Computed values

With r²SCAN with a full core hole, we obtain for an O atom (neighbours Zn at 1.91 Å (which has 4 O), Zn at 2.05 Å (5 O), In at 2.13 Å (6 O)) in amorphous In-Ga-Zn-O (In:Ga:Zn = 4:2:3) (melt-quench model no. 4, without defects, 1 eV smearing, energy calibration from the experimental ZnO peak position) (remark: not checked against measurements; a learned potential made the glass) a peak photoabsorption cross section in the single-peaked O K-edge spectrum of 1.00 Mb.